{"formula": "RhPt", "sg": "P4/mmm, no. 123", "xc": "DFT (PBEsol)", "remark": "doubtful", "mixing enthalpy (reference states: Pt and Rh, both in space group Fm-3m) [meV per atom]": -14.96}